a shorted metal-ferroelectric-metal structure of Pca2_1 Hf0.5Zr0.5O2(001) with Mo(110) as top and bottom electrodes (8-cation-plane ordered-alloy film, bcc Mo electrodes strained to the film's in-plane lattice, abrupt monodomain model, P referenced to cubic fluorite, top electrode's interfacial plane replaced by Ru) was studied in RPBE on r²SCAN+rVV10 geometries (remark: not checked against measurements; an electrode reconstructed), where its change in mean electron barrier of both interfaces on polarization reversal (Pup − P_down) equals 0.45 eV and its energy asymmetry between the polar states, E(Pup) − E(P_down) equals -0.57 J/m^2.
A hydroxyl's O at an O vacancy holding two H (charge +2) in amorphous oxide of In and Ga in the atomic ratio 1:5 was studied in LAK on r²SCAN geometries (remark: such values missed their lab check; a learned potential made the glass; some sites include a lasting rearrangement of the glass), where its mean absolute nuclear quadrupole coupling constant C_Q of oxygen-17 across 9 sites equals 5.88 MHz, its minimum magnitude of the ¹⁷O quadrupolar coupling constant C_Q over 9 sites equals 4.41 MHz, its highest absolute value of C_Q(¹⁷O) across 9 sites equals 7.11 MHz and its 1σ dispersion in the magnitude of C_Q (e²qQ/h) for ¹⁷O over 9 sites equals 0.93 MHz.
A Zn atom (bonded to 4 O; 2.15 Å from the defect) at an O vacancy (charge +2; the missing O was bonded to 5 Zn; nearest metals Zn at 2.0 Å, Zn at 2.1 Å, Zn at 2.1 Å, Zn at 2.5 Å and Zn at 2.5 Å) in amorphous oxide of In and Zn in the atomic ratio 1:2 was studied in DFT-r2SCAN (remark: such values missed their lab check; a learned potential made the glass; includes a lasting rearrangement of the glass), where its ⁶⁷Zn quadrupolar coupling constant C_Q equals 22.6 MHz and its quadrupole asymmetry parameter η equals 0.38.
Within r²SCAN + transition-state theory with a kT/h prefactor, an O vacancy close to the interface of a HfO2/SiO2 gate stack on Si0.5Ge0.5(001) biaxially strained to match Si (0.3 Å into the Si0.5Ge0.5 from interface 1, the upper (001) face of Si0.5Ge0.5 against SiO2, total charge 0, reaction: Si-Si + HF → Si-F + H-Si) (remark: one path at one site in one model; an end point may not be fully relaxed; more than one step, with one saddle converged; not checked against measurements) is found to have a log10 of the ZPE-corrected reverse rate constant in s⁻¹ at 125 °C of -8.6 and a log10 of the ZPE-corrected reverse rate constant in s⁻¹ at 400 °C of 0.4.
the reaction SiH2(OH)-SiH3 + NH2O⁻ (Si-Si cleavage, aqueous, Si cluster model) (plus 3 explicit H2O, etchant conc. 1 M, proceeding associatively) was studied in ωB97M-V/SMD//B3LYP-D4 (remark: this method missed its lab check; the change with temperature is unreliable), where its ΔG‡(80 °C, largest rise from reactants or any earlier minimum) equals 28.5 kJ/mol and its log10 of the Eyring rate constant per bond (s⁻¹) at 80 °C and 1 M etchant equals 8.6.
Si-site Mg next to Si-site P (Mg_{Si}–P_{Si}) in β-Si3N4 (charge +1, spin 1, about C1 symmetry, nucleus: P with 4 N at 1.57 to 1.69 Å, part of the defect, 3.58 Å from the atom with the most spin) was studied in DD-PBE0 on HSE06 geometries, where its ∫(ρ↑ − ρ↓) dV over the atom's Voronoi cell equals 0.001 electrons.
SiF3N(CH3)2_ad → N(CH3)2_ad + SiF3_ad on NiSi(010) (Ni/Si-term., b < a < c) was studied in rev-vdW-DF2 (remark: not checked against measurements), where its surface reaction energy ΔE, each adsorbate in its own cell equals -0.72 eV.
Within transition-state theory with Eckart tunneling on PBE0-D3(BJ)//ωB97X-D3(BJ), the gas-phase abstraction Ru(MeCp)2 + NH2 → Ru(cyclo[C(CH2)CHCHCHCH])(MeCp) + NH3 (remark: not checked against measurements) is found to have a log₁₀[k∞(100 °C)/(cm³ molec⁻¹ s⁻¹)] of -14.6, a log₁₀[k∞(200 °C)/(cm³ molec⁻¹ s⁻¹)] of -14.4, a log₁₀[k∞(300 °C)/(cm³ molec⁻¹ s⁻¹)] of -14.2 and a log₁₀[k∞(400 °C)/(cm³ molec⁻¹ s⁻¹)] of -14.0.
the Ti→Mn substitution at the coincident-site-lattice interface of C54 TiSi2(001) and TaN(0001) (WC type, Ta-terminated) (substituting on the most open Ti site, one solute atom per 1.38 nm², matched at 7:19 surface cells, rotated by 4.2°, TaN strained by -1.2% and -1.8%, with a the shortest axis and c the longest) was studied in DFT-r2SCAN (remark: not checked against measurements; an idealized interface, with no sites tried inside the TaN; the host has moments that may be an artifact), where its segregation energy relative to a substitutional site in bulk TiSi2 (negative = favorable segregation) equals -0.72 eV.
Within r²SCAN+rVV10 on r²SCAN geometries, an additional iridium atom in the amorphous MgSiO3 matrix (charge state 0, averaged over cells) (remark: not checked against measurements; a learned potential made the glass) is found to have a diffusion barrier for 10 Å of travel starting at the global-minimum site of 2.35 eV.
Vacancy-assisted Sc migration in NiAl (space group Pm-3m, #221) (substituting for Ni, as a complex with a vacant Ni site) was studied in PBEsol on r²SCAN geometries (remark: not checked against measurements), where its vacancy–solute binding energy, positive for attraction equals 0.20 eV.
The reaction O-H* + Zr(NMe2)4 → O-Zr(NMe2)3* + HNMe2 (first ligand exchange) on bixbyite-structure In2O3(111) surface hydroxylated with 3.4 bridge-bonded OH per nm² (surface supercell of 1.78 nm²) was studied in r²SCAN+rVV10 (remark: not checked against measurements), where its energy of adsorption before reaction, with negative values for bound states equals -2.28 eV, its reaction energy ΔE, separated reactants → separated products equals -1.95 eV, its reaction energy ΔE, separated reactants → adsorbed products (before desorption) equals -2.72 eV and its desorption energy of the gaseous product equals 0.77 eV.
A Zn atom (bonded to 3 O; to 4 O without the defect; 2.69 Å from the defect) at an O vacancy (charge 0; the missing O was bonded to 2 In and 2 Zn; nearest metals In at 1.7 Å, Zn at 1.7 Å, In at 2.4 Å, Zn at 2.7 Å and Zn at 3.1 Å) in amorphous oxide with a metal composition of In:Ga:Zn = 5:1:6 was studied in HSE06 on r²SCAN geometries (remark: such values missed their lab check; a learned potential made the glass), where its ⁶⁷Zn quadrupolar coupling constant C_Q equals 46.8 MHz.
An O atom (bonded to 2 Al at 1.73 to 1.75 Å with an angle of 98°; 1.6 Å from the defect's centre; 2.7 Å into the amorphous Al2O3 from the interface) at an O vacancy (charge +2; 1.2 Å into the amorphous Al2O3 from the interface) in a stack of amorphous Al2O3 on an amorphous InGa3Zn2O8 substrate was studied in PBEsol ΔSCF on HSE06 geometries (remark: atoms' shifts narrowly missed their lab check; one small model of the interface; includes a wider rearrangement of the stack; atoms move off their sites), where its O 1s CLS vs. the same atom with the defect absent equals 0.62 eV, its initial-state O 1s binding energy shift relative to the same atom in the defect-free structure equals 0.53 eV and its final-state component of the O 1s CLS vs. the same atom in the defect-free cell equals 0.09 eV.
VN (space group Fm-3m, #225) (under uniaxial tension along [110], all other stress components relaxed) was studied in DFT-r2SCAN (remark: in r2SCAN the structure is unstable, or nearly so, even before it's strained), where its Cauchy stress at 30% tensile strain equals 54.7 GPa, its Cauchy stress at 32.5% tensile strain equals 56.0 GPa, its Cauchy stress at 35% tensile strain equals 57.0 GPa, its Cauchy stress at 37.5% tensile strain equals 57.3 GPa, its Cauchy stress at 40% tensile strain equals 57.5 GPa and its Cauchy stress at 42.5% tensile strain equals 57.2 GPa.
Within PBEsol ΔSCF on HSE06 geometries, an O atom (bonded to 3 Al at 1.83 to 1.93 Å; 4.7 Å from the defect's centre; 4.0 Å into the amorphous Al2O3 from the interface) at an O vacancy (charge +2; 0.4 Å into the amorphous Al2O3 from the interface) in a stack of amorphous Al2O3 on an amorphous In3GaZn2O8 substrate (remark: atoms' shifts narrowly missed their lab check; one small model of the interface; includes a wider rearrangement of the stack) is found to have a final-state term in ΔEB(O 1s), taking the interior mean of the defect-free amorphous Al2O3 as zero of -0.16 eV.
Within r²SCAN+rVV10//rev-vdW-DF2, CFC(O)O/Ir(100) (remark: the same calculation in rev-vdW-DF2 missed its lab check) is found to have a formation energy with H2O(g), CH4(g), HF(g) and H2(g) as reference species of 3.22 eV.
F on O's site next to a vacancy of Mg in MgO (space group Fm-3m) (charge 0, spin 1/2, about C4v symmetry, nucleus: O with 5 Mg at 2.14 to 2.23 Å, with the most spin) was studied in DFT-HSE06 (remark: HSE06, which gave the structure, may spread the hole too far), where its smallest-magnitude principal value of the ¹⁷O hyperfine tensor equals 69.0 MHz, its intermediate-magnitude principal value of the ¹⁷O hyperfine tensor equals 69.0 MHz, its largest-magnitude principal value of the ¹⁷O hyperfine tensor equals -279 MHz and its core correction A1c to the ¹⁷O Fermi-contact hyperfine coupling equals 97.5 MHz.
A Ga substitutional next to a S substitutional (Ga_{Ge}–S_{Ge}) in diamond-cubic Ge (space group Fd-3m, #227) (spin state with total moment 1 μB for defect charge 0 and 0 μB for defect charge -1) was studied in HISS (remark: it has rearranged away from the named sites; this method missed its lab check), where its trap level Et − Ev (-/0) equals 0.88 eV and its trap depth Ec − Et (-/0) equals 0.18 eV.
Within DFT-HSE06, Sc on Si's site next to a vacancy of C in 4H-SiC (space group P63mc) (on the hexagonal site of C and the quasi-cubic site of Si, net spin 0 μB at charge +1 and 1 μB at charge 0) (remark: from an extrapolated curve; such barriers missed their lab check, and real ones can be far lower) is found to have a classical electron capture barrier at charge +1 from the configuration coordinate diagram of 0.76 eV.
A Ga atom (with a share of the trapped electrons; neighbours O at 1.90, 1.92 and 1.97 Å; nearest metal Ga at 2.52 Å; 4.04 Å from the defect) at interstitial H (charge -1; as a hydroxyl; nearest metals Zn at 2.3 Å, Ga at 2.5 Å, Ga at 3.1 Å, Zn at 3.4 Å and Ga at 3.4 Å) in amorphous oxide of Ga and Zn in the atomic ratio 2:1 was studied in LAK on r²SCAN geometries (remark: such values missed their lab check; a learned potential made the glass; metals trap two of the electrons; the sign means little, as η is near 1), where its ⁷¹Ga quadrupole coupling C_Q (eQV_zz/h) equals 32.2 MHz and its quadrupole asymmetry parameter η equals 0.96.
Within transition-state theory with Eckart tunneling on ωB97M-V//ωB97X-D3(BJ), the homogeneous gas reaction in which MoH(O)2Br and AlH3 swap ligands to yield MoH2(O)2 and AlH2Br (remark: not checked against measurements; in ωB97M-V at 300 °C it's limited by collisions, so only an upper bound; overstated, as the saddle lies below the reactants; the pair may be trapped as a complex) is found to have a log₁₀[k∞(100 °C)/(cm³ molec⁻¹ s⁻¹)] of -9.4, a log₁₀[k∞(200 °C)/(cm³ molec⁻¹ s⁻¹)] of -9.3, a log₁₀[k∞(300 °C)/(cm³ molec⁻¹ s⁻¹)] of -9.3 and a log₁₀[k∞(400 °C)/(cm³ molec⁻¹ s⁻¹)] of -9.3.
Within DFT-HSE06, O-site C next to O-site C (C_{O}–C_{O}) in HfZrO4 (space group Pc, #7) (polar orthorhombic phase, Hf, Zr alternating by (001) plane, charge +1, spin 1/2, O site (2 Hf, 2 Zr, mean 2.19 Å) plus O site (2 Hf, 2 Zr, mean 2.19 Å), approx. C1 symmetry) (remark: this charge is never the stable one) is found to have a sum of C atomic spin populations of 0.52 electrons, a sum of Hf atomic spin populations of 0.03 electrons, a sum of O atomic spin populations of 0.18 electrons and a sum of Zr atomic spin populations of 0.27 electrons.
Within DFT-HSE06, B on Ga's site next to Fe on Ga's site in wurtzite GaN (space group P63mc) (charge +1, spin 3, about C1 symmetry, nucleus: Ga with 4 N at 1.93 to 1.94 Å, 4.49 Å from the atom with the most spin) (remark: a state with opposed spins is lower; not HSE06's ground state; the isotropic part lacks core polarization) is found to have a ⁶⁹Ga A-tensor eigenvalue of least magnitude of -16.2 MHz, a ⁶⁹Ga A-tensor eigenvalue of intermediate magnitude of -16.6 MHz and a principal value of A(⁶⁹Ga) with the greatest magnitude of -16.8 MHz.
the aqueous-phase Si-O bond breaking of the silylated oxide or low-k film cluster model SiH(CH3)2-OSiH3 by F⁻ (plus 3 explicit H2O, etchant conc. 1 M, proceeding associatively) was studied in r²SCAN-D4/SMD//B3LYP-D4 (remark: this method missed its lab check), where its ΔG‡(25 °C, largest rise from reactants or any earlier minimum) equals 64.2 kJ/mol and its log10 of the Eyring rate constant per bond (s⁻¹) at 25 °C and 1 M etchant equals 1.6.
Within RPBE-D3//r²SCAN+rVV10, SiH2I2 on fluorinated r-TiO2(110) with terminal and bridging F densities of 5.2 and 5.2 nm⁻² (non-dissociative adsorption, θ = 0.87 nm⁻²) (remark: not checked against measurements; the gap nearly closes, so it's sensitive to the cell and method; depends on the slab's thickness; the surface is metastable, as it has a lower form; at best metastable, as a reacted form is lower in r2SCAN+rVV10) is found to have an E_ads (negative for stable adsorption) of -0.45 eV.
Within RPBE ΔSCF on r²SCAN+rVV10 geometries, a surface Rh atom (bonded to 9 Rh, and to C of the adsorbate; 0.2 Å above the adsorbate-free surface's top heavy atom; one of 3 alike) beside intact adsorbed Co(CO)3(NO) on clean Rh(111) (adsorbed at an areal density of 1.01/nm²) (remark: its lab check passed, but had no case like this; at best metastable, as a reacted form is lower) is found to have a Rh 3d5/2 core-level binding energy (CLBE, Fermi-level reference, aligned to one measured peak) of 307.41 eV and a rhodium 3d5/2 core-electron binding energy shift (ΔCEBE) from the same level in the substrate of 0.19 eV.
Within collision-limit rate theory on ωB97M-V//ωB97X-D3(BJ), the gas-phase ligand exchange ScCp2Cl + Al(CH3)3 → Sc(CH3)Cp2 + Al(CH3)2Cl (remark: not checked against measurements; no saddle was found, and the real rate may be far lower) is found to have an upper bound on log10(reaction probability per collision) at 100 °C (high-pressure limit) of -8.3, an upper bound on log10(reaction probability per collision) at 200 °C (high-pressure limit) of -6.5, an upper bound on log10(reaction probability per collision) at 300 °C (high-pressure limit) of -5.3 and an upper bound on log10(reaction probability per collision) at 400 °C (high-pressure limit) of -4.4.
the F-for-O substitution in amorphous Ga-Zn oxide with 1 Ga to every 2 Zn (O site, first-shell Zn at 1.95, 1.97, 2.00 and 2.02 Å in the undefected cell) was studied in HSE06 (relaxed in HSE06) (remark: a learned potential made the glass; not checked against measurements; one site in one model; one of its charges may have a lower form; includes a lasting rearrangement of the glass), where its trap depth Ec − Et (-/+) equals -0.97 eV.
Within DFT-r2SCAN, Cr solute in Mo3Si (space group Pm-3n, #223) (rich limits from the elemental reference phases or the onset of spontaneous vacancy formation, neglecting secondary compound phases) (remark: this method missed its lab check) is found to have an equilibrium activation energy for diffusion by the Mo vacancy mechanism, relative to its most stable site (Mo-rich limit) of 4.87 eV and a Si-rich equilibrium activation enthalpy of diffusion via V_Mo, with its most stable site as the zero of energy of 4.43 eV.
the wet-etch step in which aqueous Cl⁻ breaks the Ti-N bond of Ti(OH)3-NHTi(OH)3 (a surface cluster model of surface-oxidized titanium nitride) (1 M etchant, 3 more waters treated explicitly, bond from the metal to the incoming group forms first) was studied in ωB97M-V/C-PCM//B3LYP-D4 (remark: this method missed its lab check; the change with temperature is unreliable; the metal has fewer neighbors than in many solids, so may react far more easily than its film; the metal may hold too few waters; ωB97M-V's barriers on metals are below measured ones; forms with a further bridge, which can be much lower, were left out), where its log10 of the Eyring rate constant per bond (s⁻¹) at 80 °C and 1 M etchant equals 8.5.
Within DFT-r2SCAN, interstitial hydrogen in amorphous indium tin oxide (In:Sn = 1:1) (defect charge -1, H bridging In and Sn at 1.77 and 1.97 Å respectively, H to nearest O 2.47 Å) (remark: a learned potential made the glass; this method's wavenumbers just missed their lab check) is found to have a maximum harmonic vibrational wavenumber of H of 1684 1/cm and a Bader charge of H of -0.42 e.